Simulation summary

crystal & symmetry & theory & net magnetic moment μ [μB per atom] \\
\hline
monoclinic LiFeAs2O7 & #5 & DFT-PBEsol & 0.5 \\
monoclinic Li2FeCoO4 & #12 & DFT (LDA) & 0.1 \\
NaCl-type GdP & - & DFT-PBEsol & 3.5 \\
monoclinic Ag2CoCrO4 & #12 & DFT (r2SCAN) & 0.4 \\